Calculated properties

| Compound | Symmetry | Case | Functional | Cell volume per atom [Å^3/atom] |
|---|---|---|---|---|
| CdInGaSe2Te2 | C2 | at 4 GPa | r²SCAN+D4 | 28.0 |